First-principles data

InIrCa$_2$N [P4/mmm], Rh$_\text{Ir}$, 1 out of 6
functional: MACE-MPA-0 (machine-learned potential)
substitutional energy: 0.03 eV

HfZrCN [P3m1], Cl substituting for N (site 1 of 3), 1 in 9
functional: PBEsol
substitutional energy: 3.56 eV

MgHg3SeTe3 [R3m], S substituting for Te (next to 1 Hg and 3 Mg), 1 in 12
functional: LDA
substitutional energy: -0.78 eV

MgRh2 [Fd-3m], In substituting for Mg, 1 in 8
functional: r²SCAN
substitutional energy: 0.34 eV

Fe$_9$Mn$_7$ [Pm$\bar{3}$m], Cu$_\text{Fe}$ (next to 8 Fe), 1 out of 18
functional: PBEsol
substitutional energy: 0.89 eV

HfZr2NbN4 [P4/mmm], Bi substituting for Zr, 1 in 8
functional: optB88-vdW
remark: doubtful: it includes the strain energy of another functional's geometry
substitutional energy: 8.20 eV

Rh$_2$CaSi$_2$ [I4/mmm], Ga$_\text{Si}$, 1 out of 10
functional: optB86b-vdW
remark: doubtful: it includes the strain energy of another functional's geometry
substitutional energy: 0.57 eV

Cu$_3$SrSi$_2$ [P6$_3$/mmc], Ge$_\text{Si}$, 1 out of 12
functional: r²SCAN
substitutional energy: -0.03 eV

Al$_2$Cu$_4$Sr$_3$ [C2/m], Ba$_\text{Sr}$ (15-fold site), 1 out of 9
functional: PET-OMAD-S (machine-learned potential)
substitutional energy: 0.28 eV

SnGe$_3$Si$_{10}$ [R3m], P$_\text{Si}$ (site 7 of 10), 1 out of 30
functional: PET-OMAD-S (machine-learned potential)
substitutional energy: 0.27 eV

glaserite-type Mo$_2$NaK$_3$O$_8$ [P$\bar{3}$m1], S$_\text{O}$ (3-fold site), 1 out of 24
functional: r²SCAN
substitutional energy: 2.21 eV

Ac$_2$NOCl [P3m1], Br$_\text{Cl}$, 1 out of 9
functional: PBEsol
substitutional energy: 0.41 eV